DFT results

RPBE run on Al_3 cluster adsorbed on Cu(100), putative global minimum, unreacted with the surface (remark: the same calculation in r2SCAN+rVV10 missed its lab check) finished: binding energy per atom against isolated adatoms (positive if bound) = 0.14 eV, energy to detach one atom as an isolated adatom = 0.27 eV, energy per atom relative to the bulk metal = -0.02 eV, binding energy per atom against free atoms (positive if bound) = 3.18 eV
rev-vdW-DF2 run on In_3/H:Si(100)-(2×1), each dimer atom singly H-capped, putative global minimum, unreacted with the surface (remark: the same calculation in r2SCAN+rVV10 missed its lab check; rests on an intact structure that is metastable against reacting with the surface; the flat form isn't level) finished: binding energy per atom against isolated adatoms (positive if bound) = 0.33 eV, energy to detach one atom as an isolated adatom = 0.53 eV, binding energy per atom against free atoms (positive if bound) = 1.43 eV
HSE06+D3(BJ)//r2SCAN+rVV10 run on a 6-atom W cluster on hydroxylated α-Al2O3(0001), with 15.3 bridging OH per nm², lowest form found, unreacted with the surface (remark: the same calculation in r2SCAN+rVV10 missed its lab check; rests on an intact structure that is metastable against reacting with the surface; the program warned about an electronic state) finished: binding energy per atom against isolated adatoms (positive if bound) = 3.50 eV, binding energy per atom against free atoms (positive if bound) = 4.60 eV, energy to split into adsorbed clusters of 4 and 2 atoms = 6.32 eV
DFT-PBEsol run on 2-atom Ti cluster supported on α-cristobalite SiO2(101) with a single-silanol density of 4.9 nm⁻², putative global minimum, unreacted with the surface (remark: the same calculation in r2SCAN+rVV10 missed its lab check; may include a change of the surface itself; an atom lies within the surface; rests on an intact structure that is metastable against reacting with the surface; the flat form isn't level) finished: binding energy per atom against isolated adatoms (positive if bound) = 1.88 eV, energy to detach one atom as an isolated adatom = 3.77 eV, energy per atom relative to the bulk metal = 2.59 eV, binding energy per atom against free atoms (positive if bound) = 3.23 eV
DFT-PBEsol run on a 4-atom Mo cluster on TiN(111), with a full layer of F in the places of the next N, lowest form found, unreacted with the surface (remark: the same calculation in r2SCAN+rVV10 missed its lab check; a larger cell may hold a lower, longer shape; rests on an intact structure that is metastable against reacting with the surface; a cluster changed between flat and heaped in this method; an idealized termination; the flat form isn't level) finished: binding energy per atom against isolated adatoms (positive if bound) = 3.23 eV, energy to detach one atom as an isolated adatom = 4.59 eV, energy per atom relative to the bulk metal = 3.83 eV, binding energy per atom against free atoms (positive if bound) = 3.29 eV, energy to split into adsorbed clusters of 2 and 2 atoms = 3.60 eV
r2SCAN+rVV10 run on adsorbed magnesium cluster of 5 atoms on single-layer WSe2, putative global minimum, unreacted with the surface (remark: this method missed its lab check) finished: binding energy per atom against isolated adatoms (positive if bound) = 0.47 eV, energy to detach one atom as an isolated adatom = 0.76 eV, energy per atom relative to the bulk metal = 1.09 eV, binding energy per atom against free atoms (positive if bound) = 0.73 eV, energy to split into adsorbed clusters of 3 and 2 atoms = 0.88 eV
rev-vdW-DF2 run on Pt_2/AlN(10-10) (clean surface), putative global minimum, unreacted with the surface (remark: the same calculation in r2SCAN+rVV10 missed its lab check) finished: binding energy per atom against isolated adatoms (positive if bound) = 0.20 eV, energy to detach one atom as an isolated adatom = 0.40 eV, energy per atom relative to the bulk metal = 1.49 eV
r2SCAN+rVV10 run on 3-atom Al cluster on bare β-Si3N4(0001), putative global minimum, unreacted with the surface (remark: this method missed its lab check; the program warned about an electronic state; the surface is metastable, as it has a lower form) finished: binding energy per atom against isolated adatoms (positive if bound) = -0.46 eV, energy to detach one atom as an isolated adatom = 0.20 eV
DFT-PBEsol run on adsorbed nickel cluster of 6 atoms on clean distorted cubic TaN(100), putative global minimum, unreacted with the surface (remark: the same calculation in r2SCAN+rVV10 missed its lab check; rests on an intact structure that is metastable against reacting with the surface; a soft, vacancy-free slab, unlike the real crystal; the flat form isn't level) finished: binding energy per atom against isolated adatoms (positive if bound) = 0.66 eV, energy to detach one atom as an isolated adatom = 0.87 eV, energy per atom relative to the bulk metal = 0.83 eV, binding energy per atom against free atoms (positive if bound) = 4.63 eV, energy to split into adsorbed clusters of 4 and 2 atoms = 0.93 eV, energy to split into adsorbed clusters of 3 and 3 atoms = 1.00 eV
r2SCAN+rVV10 run on Pt_3 cluster adsorbed on Ir(111), putative global minimum, unreacted with the surface (remark: this method missed its lab check) finished: binding energy per atom against isolated adatoms (positive if bound) = 0.33 eV, energy to detach one atom as an isolated adatom = 0.69 eV, energy per atom relative to the bulk metal = 0.61 eV, binding energy per atom against free atoms (positive if bound) = 5.50 eV
RPBE run on Ni_5 cluster adsorbed on Rh(111), putative global minimum, unreacted with the surface (remark: the same calculation in r2SCAN+rVV10 missed its lab check) finished: binding energy per atom against isolated adatoms (positive if bound) = 0.42 eV, energy to detach one atom as an isolated adatom = 0.73 eV, energy per atom relative to the bulk metal = 0.51 eV, binding energy per atom against free atoms (positive if bound) = 3.62 eV, energy to split into adsorbed clusters of 3 and 2 atoms = 0.93 eV
DFT-PBEsol run on clean W-terminated WC(0001) surface with an adsorbed Mo_5 cluster, putative global minimum, unreacted with the surface (remark: the same calculation in r2SCAN+rVV10 missed its lab check) finished: binding energy per atom against isolated adatoms (positive if bound) = 0.54 eV, energy to detach one atom as an isolated adatom = 0.51 eV, energy per atom relative to the bulk metal = 0.98 eV, binding energy per atom against free atoms (positive if bound) = 6.14 eV, energy to split into adsorbed clusters of 3 and 2 atoms = 1.27 eV
r2SCAN+rVV10 run on Ag_6/GaN(10-10) (clean surface), putative global minimum, unreacted with the surface (remark: this method missed its lab check; a larger cell may hold a lower, longer shape) finished: binding energy per atom against isolated adatoms (positive if bound) = 0.71 eV, energy to detach one atom as an isolated adatom = 0.65 eV, energy per atom relative to the bulk metal = 0.76 eV, binding energy per atom against free atoms (positive if bound) = 2.41 eV, energy to split into adsorbed clusters of 4 and 2 atoms = 0.63 eV, energy to split into adsorbed clusters of 3 and 3 atoms = 0.79 eV
RPBE run on a 5-atom Pd cluster on Ru(0001), lowest form found, unreacted with the surface (remark: the same calculation in r2SCAN+rVV10 missed its lab check) finished: binding energy per atom against isolated adatoms (positive if bound) = 0.19 eV, binding energy per atom against free atoms (positive if bound) = 3.26 eV, energy to split into adsorbed clusters of 3 and 2 atoms = 0.42 eV